zavaritskite (BiOF)
functional: an optimally tuned hybrid with spin-orbit coupling
calculated band gap Eg: 4.44 eV
measured: band gap = 3.4 eV